DFT results

Ti9SnO20 [C2/m] by HSE06 → ΔEf -3.02 eV atom⁻¹
gadolinium molybdenum oxide (Gd5Mo2O12) [C2/m] by Meep, on r2SCAN with the gap of HSE06 → wire-grid ER (193 nm) 19.9 dB, transmittance of the wire-grid polarizer at 193 nm 36 %
ZnAl2GeN4(110) slab [I-42m] by r2SCAN+rVV10 → surface energy γ 2.48 J m-2
InSnO3 [P-31m] by TASK → computed offset of the lowest direct gap above the band gap from the TASK meta-GGA 0.13 eV
FeCo3 intermetallic [Fm-3m], (111)-oriented surface by r2SCAN → surface energy γ 2.63 J m-2
cubic tantalum carbide by r2SCAN → r2SCAN electron-phonon resistivity at 300 K in the lowest-resistivity direction 19.23 uOhm cm
barium nickel fluoride (BaNiF4) [Cmc2_1], (010)-oriented surface by r2SCAN+U → surface energy γ 0.36 J m-2
Mn3Al2B2 [P2/m] by r2SCAN → cell volume per atom 10.8 Å^3/atom
BiInO4 [P2/c] by r2SCAN → cell volume per atom 13.1 Å^3/atom
Sr3Si2As4 [C2/c] by r2SCAN with the gap of HSE06, with independent particles → largest principal refractive index in the long-wavelength limit 3.02, oscillator energy in the single-oscillator model of refractive index dispersion 3.9 eV
La4SbTe7 [P-4m2] by Meep, on r2SCAN+rVV10 → wire grid polarizer contrast ratio at 248 nm 33.5 dB, 248 nm transmittance as a wire-grid polarizer 45 %
2H-LiTaS2 by HSE06 → computed Eg 1.15 eV
CaFe6Ga6 [Immm] by r2SCAN (remark: the magnetic order is undecided) → magnetization M 0.00 Bohr magnetons per atom
barium tantalum oxide (Ba4Ta2O9) [P-6], (0001)-oriented surface by r2SCAN → surface energy γ 0.90 J m-2
IrSi2 [Fm-3m] by r2SCAN → compression modulus 199 GPa
hafnium zirconium carbide (Hf2ZrC2) [C2/m] by r2SCAN → mass density 10.32 g/cm^3, energy above the convex hull of competing phases -2 meV/atom, crystal binding energy relative to isolated atoms 7.64 eV atom⁻¹, total DOS at the Fermi energy 0.35 per eV per atom